First-principles data

SrGeRuO5 in C2/c by HSE06 -> calculated smallest valence-to-conduction band separation at the same k-point 2.00 eV
CaFeO3 in Imma by r2SCAN+U -> wavelength at the reflectance minimum 650 nm, reflectivity at the dip wavelength 22 %
RbCdMnBr$_{5}$ in C2/c by HSE06 -> calculated smallest valence-to-conduction band separation at the same k-point 3.79 eV
Lu$_{2}$WO$_{6}$ in C2/c by r2SCAN -> mean Bader basin volume V$_{Bader}$ of Lu 11.6 Å3, mean Bader basin volume V$_{Bader}$ of W 9.4 Å3, mean Bader basin volume V$_{Bader}$ of O 12.8 Å3
BaSr4Mo5O15 in P4/mmm by r2SCAN+U -> barium 5d density of states at the Fermi energy per eV per barium atom 0.036, strontium 4d density of states at the Fermi energy per eV per strontium atom 0.013, molybdenum 4d density of states at the Fermi energy per eV per molybdenum atom 0.38, oxygen 2p density of states at the Fermi energy per eV per oxygen atom 0.064
DyGe2Ni2 in I4/mmm, #139 by r2SCAN -> density of states at the Fermi level 0.61 per eV per atom
Sc$_{2}$HfAg in P4/mmm by r2SCAN -> spectral width of the hyperbolic regime 0.00 eV, average interband ε₂ between 800 and 2500 nm 34
Ag$_{2}$MgGaF$_{7}$ in Imma by r2SCAN -> m*$_{h}$,b 26 m₀, hole effective mass along the a axis 32 m₀